tantalum mononitride (TaN) (space group P6̄2m), Cl bound to the Ta vacancy, minimum-energy site among the crystallographically distinct Ta positions by RPBE on rescaled r2SCAN geometries (remark: not checked against measurements; the small cell strains the interstitial, raising its energy; includes the vacancy's move to another kind of site) => log10 of the vacancies per host atom needed to trap half of the Cl (100 °C) -45.7, log10 of the vacancies per host atom needed to trap half of the Cl (400 °C) -25.4, log10 of the vacancies per host atom needed to trap half of the Cl (800 °C) -15.9
titanium disilicide (TiSi₂) (space group Fddd), Cl bound to the Si vacancy by RPBE on rescaled r2SCAN geometries (remark: not checked against measurements) => log10 of the vacancies per host atom needed to trap half of the Cl (100 °C) -63.5, log10 of the vacancies per host atom needed to trap half of the Cl (400 °C) -35.2, log10 of the vacancies per host atom needed to trap half of the Cl (800 °C) -22.1
nickel monoaluminide (NiAl) (space group Pm3̄m), Cl bound to the Al vacancy by r2SCAN (remark: not checked against measurements; the small cell strains the interstitial, raising its energy; the lone vacancy reconstructs, with one Ni atom moved from its own site to a site of Al) => log10 of the vacancies per host atom needed to trap half of the Cl (100 °C) -53.9, log10 of the vacancies per host atom needed to trap half of the Cl (400 °C) -30.0, log10 of the vacancies per host atom needed to trap half of the Cl (800 °C) -18.9
titanium trialuminide (TiAl₃) (space group I4/mmm), Cl bound to the Ti vacancy by r2SCAN+rVV10 on rescaled r2SCAN geometries (remark: not checked against measurements) => log10 of the vacancies per host atom needed to trap half of the Cl (100 °C) -46.8, log10 of the vacancies per host atom needed to trap half of the Cl (400 °C) -26.4, log10 of the vacancies per host atom needed to trap half of the Cl (800 °C) -17.0